PBEsol gives a freestanding sheet of Nb₂CO₂ (+1% biaxial strain in its plane) a vacuum work function of 5.7 eV.
PBEsol predicts that a freestanding sheet of Sn₂Hf₂TeS₃Se₄ (-1% biaxial strain in its plane) has a vacuum work function of 5.8 eV.
LDA predicts that a freestanding sheet of SbVS₄ (on the lattice of SbVSe4) has a vacuum work function of 6.0 eV.
r2SCAN+D3(BJ) gives a freestanding sheet of Hf₄SSeTe₆ (on the lattice of Mo4SSeTe6) (remark: doubtful) a vacuum work function of 4.5 eV.
PBEsol predicts that a freestanding sheet of TaZrHfSe₆ (+0.75% biaxial strain in its plane) has a vacuum work function of 5.0 eV.
HSE06 predicts that a freestanding sheet of WCrPb₂Te₆ (remark: doubtful: this k-mesh is coarse for a metal) has a vacuum work function of 4.8 eV.
PBE gives a freestanding sheet of InBiSe₂Te a vacuum work function of 5.8 eV.
PBE gives a freestanding sheet of HfWS₃Se (remark: doubtful) a vacuum work function of 6.0 eV.
PBE predicts that a sheet of VCl3 (+2.4% biaxial strain in its plane) has a vacuum work function of 5.9 eV.
revTPSS predicts that a freestanding sheet of C has a vacuum work function of 4.2 eV.
PBEsol gives a freestanding sheet of TiHfS₂Se₂ (+0.8% biaxial strain in its plane) a vacuum work function of 5.5 eV.
PBEsol gives a freestanding sheet of WTaS₄ (on the lattice of TaWSe4) a vacuum work function of 6.0 eV.
PBEsol gives a sheet of ZrVSe3Te (remark: doubtful) a vacuum work function of 5.0 eV.
LDA gives a sheet of Mo2SeTe3 (+1.5% biaxial strain in its plane) (remark: doubtful) a vacuum work function of 4.7 eV.
MS2 gives a freestanding sheet of TiBr₃ (-1.5% biaxial strain in its plane) (remark: doubtful: the run may have ended in a false, metastable or unconverged electronic or spin state) a vacuum work function of 5.1 eV.
PBE gives a freestanding sheet of VS₂ a vacuum work function of 5.5 eV.